ScGa2AlO6 (space group R3) was studied in DFT (PBEsol), where its energy of mixing from Ga3AlO6 and Sc3AlO6 in the R3 structure equals 14.55 meV/atom.